First-principles data

1. AgCuN₂C₂O₂ in P1̄, no. 2: M11 calculated VBM–CBM gap 8.45 eV
2. AuI in Cmme, Cl substituting for I, 1 in 16: r2SCAN+rVV10 (remark: doubtful: it includes the strain energy of another functional's geometry) substitutional energy -0.11 eV
3. CoAu₂AgIn intermetallic in P3m1, no. 156: PBEsol lowest ω_opt(Γ) (< 0 if imaginary) 64.09 cm-1
4. Ga₆P₃As₂Sb in Cm, no. 8, Sn_As (site 2 of 2), 1 out of 6: r2SCAN lattice parameter a 13.36 angstrom, b-axis length 4.005 angstrom, lattice constant c 11.29 angstrom, mean dopant-site bond length (CN = 4) 2.556 angstrom, atomic volume change ΔΩ/Ω0 1.340 %
5. Tl₄SiS₄ in Cc, no. 9, Cd_Tl (site 1 of 4), 6.25% Cd doping: HSE06 calculated maximum bandgap in the neighbourhood of the Fermi energy 1.154 eV, calculated highest occupied to lowest unoccupied eigenvalue gap 0.725 eV, total magnetic moment per cell 1 μ_B, highest spin moment of any atom 0.159 μ_B [experimental value: undoped Tl4SiS4 (phase not stated): band gap = 2.2 eV]
6. Nb₃Al₈ intermetallic in C2/m, no. 12, (100) surface plane, slab thickness = 4.6 Å: PBEsol surface formation energy 2.00 J/m^2
7. lead iron tantalum oxide (Pb₂FeTaO₆) in I4/m, no. 87: PBEsol (remark: not the ground state; doubtful: the gap is so narrow that the bands may be inverted) hole effective mass mh* harmonically averaged over directions 0.786 m_0
8. Hg₃Cd₃S₅Se in P1, no. 1, Ga_Hg (site 1 of 3), 1 out of 9: r2SCAN substitutional energy -0.82 eV
9. ordered In₀.₅Ga₀.₁₂₅Al₀.₃₇₅N in Pm, no. 6: HSE06 calculated maximum bandgap in the neighbourhood of the Fermi energy 2.072 eV, calculated highest occupied to lowest unoccupied eigenvalue gap 2.072 eV
10. InCrO2 in R-3m: r2SCAN (remark: doubtful) average DOS within approximately ±0.2 eV of the Fermi level 0.017 states/eV per atom
11. Ni₇Zn intermetallic in Fm3̄m, no. 225, neutral Zn_Ni (next to 10 Ni and 2 Zn), simulation box of 32 atoms: PBEsol average DOS within approximately ±0.4 eV of the Fermi level 1.278 states/eV per atom, spin polarisation in the vicinity of the Fermi level -40.74 %, total magnetic moment per cell 11.34 μ_B, highest spin moment of any atom 0.491 μ_B
12. Ag₂AuCu₅ intermetallic in Cmmm, no. 65: GAM V/N 15.1 Å³ per atom
13. silver copper iodide (AgCu₂I₄) in I4̄, no. 82, neutral V_Ag, simulation box of 35 atoms: r2SCAN+SOC average DOS within approximately ±0.4 eV of the Fermi level 0.764 states/eV per atom
14. RbMg3CdP3 in Pmm2: LDA (remark: doubtful) hole effective mass mh* harmonically averaged over directions 0.798 m_0
15. Mg₂PdSn₂ intermetallic in I4₁/amd, no. 141: mBEEF average DOS within approximately ±0.2 eV of the Fermi level 0.225 states/eV per atom
16. Mg₃RhAg intermetallic in C2/c, no. 15, In_Mg (next to 2 Ag, 9 Mg and 3 Rh), 1 out of 18: PET-OMat-S (machine-learned potential) substitutional energy -0.03 eV